First-principles data

* reaction Ti(N(CH3)2)2Cl* + Al(CH3)3Cl* → Ti(N(CH3)2)2(CH3)Cl* + Al(CH3)2Cl* on Al-terminated γ-TiAl(110): rev-vdW-DF2 (remark: this method puts whole depositions too far uphill) reaction energy (each species adsorbed separately) -0.51 eV
* amorphous Si<sub>3</sub>N<sub>4</sub> surface with 4.3 NH<sub>2</sub> nm⁻² and 4.3 NH nm⁻², reaction Ru(C6H6)(chd) → Ru(C6H6)* + chd (Ru(C6H6)(chd) = (benzene)(1,3-cyclohexadiene)ruthenium) at a full inhibitor layer of acetic acid (bound by AcOH + NH2* → C2H3O2* + NH3; 4.3 per nm²), surface cell area 1.16 nm²: optB88-vdW//r2SCAN+rVV10 (remark: not checked against measurements; its edge-sharing tetrahedra may be unusually reactive; one patch of a glass that a learned potential made; the slab has a lower form) reaction energy (from the separated reactants to the separated products) 2.19 eV
* amorphous TiO<sub>2</sub> surface with an OH density of 4.1 nm⁻², reaction Si(nPr)(OMe)3 → Si(nPr)(OMe)2* + OMe* (Si(nPr)(OMe)3 = trimethoxy(propyl)silane), surface cell area 1.46 nm²: optB88-vdW//r2SCAN+rVV10 (remark: not checked against measurements; one patch of a glass that a learned potential made) reaction energy (from the separated reactants to the adsorbed products) -1.65 eV
* surface reaction RhO(CH<sub>2</sub>CHCH<sub>2</sub>)_ads → Rh(CH<sub>2</sub>CHCH<sub>2</sub>)_ads + O_ads on single-crystal Rh(111): rev-vdW-DF2 (remark: this method puts whole depositions too far uphill) reaction energy (each species adsorbed separately) -0.05 eV